Compound & Space group & Method & Remark & Result \\
\hline
hexagonal Sc3FeGa3Ge2 & P-62m & r²SCAN & The state that began with all its spins parallel has lost its moments, and lies 54 meV per spin above this order in r2SCAN, which is far less than parallel spins do in the model. So its spins don't follow the model, and none of these values can be relied on & AFM–PM transition temperature TN 89 K; mean-field estimate of the ordering temperature 575 K \\
tetragonal ScVCu4Zn2 & P4/mmm & r²SCAN & - & AFM–PM transition temperature TN 406 K; mean-field estimate of the ordering temperature 529 K; spin-wave bandwidth 410 meV; spin-wave velocity along the fastest direction 190 km/s; smallest spin wave velocity 130 km/s \\